Simulation summary

We ran r²SCAN+rVV10 on one triplet O2 molecule in Hf<sub>2</sub>Si<sub>2</sub>O<sub>5</sub>N<sub>2</sub> (amorphous) (remark: not checked against measurements; a learned potential made the glass; the search can miss sites where the gas takes an electron or reacts; in some cells the gas is partly an ion, which semilocal DFT favours, or some of the gas's spin passes to the glass) and found that its incorporation energy at the lowest-energy site (relative to the isolated gas species, negative if bound, median of 5 supercells) is 0.00 eV and its zero-point-corrected solution energy at the lowest-energy site (gas-phase reference, negative when bound, median over 5 cells) is 0.06 eV. We ran PBE0-D3(BJ) on r²SCAN+rVV10 geometries on one N2 molecule in Sc<sub>2</sub>O<sub>3</sub> (amorphous) (remark: not checked against measurements; a learned potential made the glass; for the intact gas, which may also react with the glass) and found that its incorporation energy at the lowest-energy site (relative to the isolated gas species, negative if bound, median of 5 supercells) is 1.85 eV.